Within DFT-HSE06, O-deficient site (V_O) with added S close to the a-Al₂O₃/a-InGaZnO₄ interface (in the amorphous Al₂O₃, 0.4 Å away from interface 2) (remark: one site in one model; a metastable level; a nearby site is lower; a lower state of another sort isn't counted; includes a wider rearrangement of the stack; this method missed its lab check) is found to have a (+1/0) charge transition level above the a-InGaZnO₄ VBM of 1.27 eV.
Within HISS, O vacancy in the vicinity of the a-InGaZnO₄/a-SiO₂ interface (in the amorphous InGaZnO₄, 2.2 Å away from interface 1) (remark: one site in one model; the glass itself may hold the carrier; a lower structure may be missing; the same calculation in HSE06 missed its lab check) is found to have a (+2/0) charge transition level above the a-InGaZnO₄ VBM of 3.15 eV.